Calculated properties

With r2SCAN, we obtain for a (001) thin film of PSeTi (thickness ≈ 12 Å, indices referred to the ordered cell, Te substituted for the outermost Se) a density of states within about 0.2 eV of the Fermi level of 0.303 states/eV per atom. Calculations on ordered Hf$_{0.5}$Zr$_{0.5}$Si$_2$ (space group P-1, #2) with PET-OMAD-S (machine-learned potential) yield a bulk modulus of 130 GPa. With MACE-MPA-0 (machine-learned potential), we obtain for a (010)-oriented GaPSbSr$_2$ surface (space group P2$_1$/m, #11) (4.4 Å thin film) a surface energy of 0.6 J/m2. With rev-vdW-DF2, we obtain for a neutral Te vacancy (site 3 of 3) in Mo2STe3 (space group P3m1) (24-atom cell) a calculated gap between filled and empty levels of 0.132 eV. With revTPSS, we obtain for a (001)-oriented AsPtSb surface (space group P2$_1$3, #198) (12.4 Å thin film) (remark: doubtful: the gap is so narrow that the bands may be crossed or inverted) a calculated band gap of 0.1 eV. Calculations on the (001) surface of TlIO4 (space group I41/a) (12.6 Å film) with HISS yield a calculated smallest direct gap of 4.479 eV. With LAK, we obtain for MgS$_2$Se$_4$Zn$_5$ (space group Cm, #8) a calculated band gap of 2.5 eV. With r2SCAN, we obtain for a neutral Sn vacancy in a sheet of ZrTi2Sn2Se10 (30-atom cell) (remark: doubtful) a work function of 5.9 eV. Calculations on the (110) surface of FeCo3Ga2 (space group P4/mmm) (6.0 Å film) with HSE06 yield a net moment of 1.3 μB/atom. With vdW-DF2, we obtain for ZnMnSiO5 (space group P-1) (remark: not the ground state) a largest spin moment on one atom of 2.650 μB. Calculations on As substituting for Sn (As$_{\mathrm{Sn}}$) (10-fold site) in AgPd$_2$Sn$_4$ (space group R-3m, #166) (1/16 substitution) with PBEsol yield a substitution energy of 0.4 eV. Calculations on a sheet of BiAsSe3 (space group R3m) (3 layers) with r2SCAN yield an ionization energy of 5.7 eV. With r2SCAN+rVV10, we obtain for C14 TaCo2 (space group P63/mmc) a density of states within about 0.4 eV of the Fermi level of 1.236 states/eV per atom, a spin polarisation near the Fermi level of -15.69 % and a largest spin moment on one atom of 1.690 μB. Calculations on a (010)-oriented Cs$_4$O$_4$Ru surface (space group C2/m, #12) (6.6 Å thin film) with PBEsol yield a net moment of 0.2 μB/atom. With AM05, we obtain for a (110) film of ZrNi2Ga (about 8 Å thick) a work function of 3.5 eV. With HSE06, we obtain for a (010)-oriented AuCa$_2$Ge$_2$ surface (space group C2/m, #12) (4.4 Å thin film) (remark: doubtful: it includes the strain energy of another functional's geometry) a surface energy of 1.0 J/m2. Calculations on a (010)-oriented MgRhSi$_2$ surface (space group Cmcm, #63) (8.9 Å thin film) with HSE12s yield a work function of 3.5 eV. Calculations on Pt substituting for Ir (Pt$_{\mathrm{Ir}}$) (6-fold site) in Ir$_3$Ni$_5$Si$_8$ (space group Cm, #8) (1/6 substitution) with r2SCAN yield a lattice constant a of 11.64 Å, a lattice constant b of 6.793 Å, a lattice constant c of 5.236 Å, a mean distance from the doped site to its 6 nearest neighbours of 2.456 Å and a change in volume per atom of 0.418 %. With r2SCAN+SOC, we obtain for the (100) surface of CaPdBN (space group P4/nmm) (16.8 Å film) (remark: doubtful: it includes the strain energy of another functional's geometry) a surface energy of 1.3 J/m2. Calculations on Ca substituting for Ag (Ca$_{\mathrm{Ag}}$) (site 4 of 4) in Ag$_4$Ge$_2$HgS$_7$ (space group Cc, #9) (1/8 substitution) with r2SCAN+D3(BJ)-ATM yield a calculated widest gap near the Fermi level of 0.962 eV and a calculated gap between filled and empty levels of 0.000 eV. With LDA, we obtain for Si substituting for Se (Si$_{\mathrm{Se}}$) in B3 BeSe (1/27 substitution) (remark: doubtful: the moment doesn't fit the electron count, so bands are partly filled on this k-mesh) a net spin moment of the cell of 1.864 μB and a largest spin moment on one atom of 0.342 μB. Calculations on the (110) surface of Ba4CaAg (space group P4/mmm) (5.8 Å film) with r2SCAN+SOC yield a density of states within about 0.2 eV of the Fermi level of 1.352 states/eV per atom. Calculations on a neutral Sr-on-La antisite (Sr$_{\mathrm{La}}$) (site 2 of 3) in Au$_4$La$_3$Sr (space group P4/mmm, #123) (32-atom simulation cell) with AM05 yield a density of states within about 0.4 eV of the Fermi level of 0.788 states/eV per atom. Calculations on a (001)-oriented B$_4$Mg surface (space group Pnma, #62) (3.7 Å thin film) with SCAN+rVV10 yield a work function of 4.1 eV.